Calculated properties

Crystal; Symmetry; System; Method; Remark; Result
non-crystalline La2Si2O7; -; reaction La-O + NH3 → La-NH2 + H-O of one molecule with one La-O bond, search over bonds of this kind, lowest result; PBE0-D3(BJ) on r2SCAN+rVV10 geometries; "the same calculation in r2SCAN+rVV10 missed its lab check on reaction energies; a learned potential made the glass; the search is unsure in glasses with a metal; the attacked bond doesn't fully break"; reaction energy ΔE referenced to the isolated molecule and the bare glass, negative if favorable -0.46 eV
clean (100) surface of copper; -; "N atom (bonded to 2 C and Si, and to Cu of the surface; one of 2 alike) of intact adsorbed SiMe2(NMe2)2, θ = 0.99 nm⁻²"; r2SCAN+rVV10; -; "nitrogen–carbon bond length 1.48 Å; nitrogen–silicon bond length 1.78 Å; nitrogen–copper bond distance to the surface 2.25 Å; Δz above the uppermost heavy atom of the adsorbate-free surface 2.4 Å"
GaSb; F-43m, No. 216; Be_Ga at the Ga core of the 90° Shockley partial dislocation, Burgers vector 1/6⟨112⟩, line along ⟨110⟩, glide plane (111), core structure: glide set, with the double-period reconstruction, one defect per 17.3 Å of line; r²SCAN; -; "shortest interatomic distance to Be at the core in charge state -1 2.44 Å; Löwdin atomic charge of Be at the dislocation core (defect charge state -1) 1.30 e; core-centre distance of the minimum-energy site, charge -1 4.4 Å; excess Voronoi volume of its most stable site in the clean dislocation core, for charge state -1 -3.0 %"
gas-phase dissociative ionization e⁻ + Nb(O)Et3 → NbEt3⁺ + O + 2 e⁻; -; -; B2GP-PLYP-D3(BJ)//ωB97X-D3(BJ); not checked against measurements; 0 K thermochemical threshold energy 13.47 eV